Computed values

| compound | symmetry | system | method | remark | result | lab value |
|---|---|---|---|---|---|---|
| Ba2CuO3 | Immm, #71 | - | DFT-PBEsol | - | bulk modulus 94 GPa | - |
| AlB2-type ScB2 | P6/mmm, #191 | - | HSEsol | - | calculated band gap 0.0 eV | band gap 0 eV (a metal, no gap) |
| Fr3TeSe | P-6 | - | DFT-r2SCAN | - | volume 51 Å³ per atom | - |
| Ca2NiPd | Fm-3m, #225 | - | DFT-PBEsol | without LO-TO splitting | top optical phonon 221 cm⁻¹ | - |
| RuMo3CN | Imm2, #44 | - | DFT-HSE06 | - | calculated band gap 0.0 eV | - |
| MgIr2Sn2 | P-3m1 | -0.75% biaxial strain in the (11-20) plane | PET-OMat-S (machine-learned potential) | - | volume 19 Å³ per atom | - |
| Mg2Pt2Ga | C2/m, #12 | - | SG4 | - | volume 17 Å³ per atom | - |
| InCuAsO4 | I-4, #82 | on the lattice of AgCuAsO4 | DFT-HSE06 | doubtful: it relaxed to a cell whose proportions differ from the given one's by over 8% | density of states within about 0.2 eV of the Fermi level 0.202 states/eV per atom | - |
| Rb2CdO2 | I4/mmm | - | PBEsol+D3 | - | volume 23 Å³ per atom | - |
| NaLaVO4 | P4/nmm, #129 | - | DFT-HSE06 | not the ground state | calculated band gap 2.4 eV | - |
| RuCoNiAl3 | P3m1, #156 | - | PET-OMat-S (machine-learned potential) | - | lowest optical phonon at the zone centre (negative if imaginary) 188.9 cm⁻¹ | - |
| VFe2Cu | I-4m2, #119 | - | DFT-PBEsol | doubtful | lowest optical phonon at the zone centre (negative if imaginary) 193.7 cm⁻¹ | - |